| crystal | space group | system | functional | remark | result |
|---|---|---|---|---|---|
| reaction Ru(EtCp)(dmpd)* → Ru(cyclo[C(CHCH3)CHCHCHCH])(dmpd)* + H* on Ru(0001) precovered with 1.3 dmpd per nm² | - | 1.59 nm² cell, dmpd: 2,4-dimethylpentadienyl | optB88-vdW//rev-vdW-DF2 | the same calculation in rev-vdW-DF2 missed its lab check on clean surfaces' barriers; any barrier to entering the layer is left out | E_TS relative to the gas-phase reactant -0.64 eV |
| Si3Ge (P-4m2) with a substitutional B concentration of 7.5×10²⁰/cm³ (2.08% of Si lattice sites) | - | ordered alloy, periodic array of neutral dopants, site beside 4 Si, at the undoped r2SCAN lattice, site symmetry -42m, no spin-orbit coupling | r2SCAN | not checked against measurements; another form is close in energy, and other methods may prefer it | hole Fermi energy measured down from the top of the valence band 0.283 eV; energy difference between the conduction band edge and the Fermi level (E_c − E_F) 0.788 eV |
| SiF2N(CH3)2 adsorbed on Si-terminated CoSi2(111) | - | - | RPBE//rev-vdW-DF2 | the same calculation in rev-vdW-DF2 missed its lab check | E_f vs. CH4(g), NH3(g), SiH4(g), HF(g) and H2(g) -0.91 eV |
| the second transition state in the aqueous cleavage of the Si-O bond of Si(NHSiH3)2(OH)-OSiH3 (a cluster model of silicon oxynitride) by water (helped by H3PO4) | - | 3 further explicit waters, etchant at 1 mol/L, associative path; at this point: H transfer | B3LYP-D4/C-PCM | - | length of the Si–O bond to the leaving group 1.655 Å; magnitude of the imaginary wavenumber 592 cm⁻¹ |
| Cl⁻ formation from gaseous MnCl(CO) by electron-induced ion-pair dissociation, leaving Mn(CO)⁺ | - | - | r2SCAN-D4//ωB97X-D3(BJ) | not checked against measurements | thermodynamic threshold energy at 0 K 7.88 eV |
| amorphous SiO2 with a methylated surface, used as a model of SiOCH, having 2.8 Si-CH3 and 1.4 OH per square nanometer | - | reaction O-H* + Ru(EtCp)2 → O-Ru(EtCp)* + EtCpH (Ru(EtCp)2 = bis(ethylcyclopentadienyl)ruthenium) at a full inhibitor layer of HCOOH (bound by HCOOH + OH* → CHO2* + H2O; 1.4 per nm²), less one molecule per cell,, 1.45 nm² supercell, gas pressure 10 Pa | transition-state theory on r2SCAN+rVV10 | not checked against measurements; one patch of a glass that a learned potential made; the slab may have a lower form; with estimated vibrations | log10(k_des/s⁻¹) of the gaseous product at 250 °C 6.5; lg of the reactive collision probability at the surface at 250 °C -23.9 |
| Si | Fd-3m | cleavage fracture on (111) planes, interlayer spacing 2.36 Å at the cleavage plane, 3.85 Å × 6.66 Å reconstruction cell | HSE06 on r2SCAN geometries | not checked against measurements | ideal work of separation to form two relaxed surfaces in the most favorable configuration found with r2SCAN 2.98 J/m² |
| a free-standing (100) film of 6 cation layers cut from monoclinic (P21/c) HfO2 | - | with 2 NH3 taken up on each face per 27 Å² cell | one-shot HSE06 on r2SCAN+rVV10 orbitals and geometries | not checked against measurements; sensitive to the arrangement of H; the k-mesh can miss a band edge | mean IE of the two faces 5.24 eV |